We ran r²SCAN with spin–orbit coupling on Tl4O3 (#11) (remark: The undoped crystal's own electrons and holes change the coefficient by 10 μV/K or more up to 10¹⁹ per cm³ at 900 K, and the second set's often at heavier doping and lower temperature too. Those values hang on the gap, and on giving electrons and holes the same relaxation time. r2SCAN usually makes a gap too narrow. HSE06 gives these bands a gap of 1.19 eV) and found that its ratio of electrical conductivity to relaxation time at 600 K without doping is 0.0012 ×10¹⁸ per Ω m s and its ratio of electrical conductivity to relaxation time at 900 K without doping is 0.041 ×10¹⁸ per Ω m s.

We ran r²SCAN with spin–orbit coupling on Nb2PdS6 (#12) (remark: The undoped crystal's own electrons and holes change the coefficient by 10 μV/K or more up to 10²⁰ per cm³ at 300 K, up to 10²⁰ at 600 K and up to 10²¹ at 900 K, and the second set's often at heavier doping and lower temperature too. Those values, of which some even have their sign reversed, hang on the overlap, and on giving electrons and holes the same relaxation time. r2SCAN can close a real gap. HSE06 gives these bands a gap of 0.01 eV) and found that its ratio of electrical conductivity to relaxation time at 300 K without doping is 53 ×10¹⁸ per Ω m s, its ratio of electrical conductivity to relaxation time at 600 K without doping is 53 ×10¹⁸ per Ω m s and its ratio of electrical conductivity to relaxation time at 900 K without doping is 55 ×10¹⁸ per Ω m s.